Simulation summary

CH3CH2O adsorbed on Mo(110) precovered with 1.1 PhMe per nm², cell cross-section 1.75 nm^2 by r2SCAN+rVV10//rev-vdW-DF2 (remark: the same calculation in rev-vdW-DF2 missed its lab check on clean surfaces; the clean surface's cell may differ in width) -> ΔΔE_ads vs. clean surface (positive = weaker binding) 0.08 eV
RhCl(CO)2 on CH3-precovered Rh(211) (7.5 CH3/nm²), cell cross-section 1.07 nm^2 by RPBE//rev-vdW-DF2 (remark: the same calculation in rev-vdW-DF2 missed its lab check on clean surfaces; the layer rearranges into a higher form than its reference, and a lower one may exist; an adsorbed state may be short-lived; it may split as it lands) -> ΔΔE_ads vs. clean surface (positive = weaker binding) 3.60 eV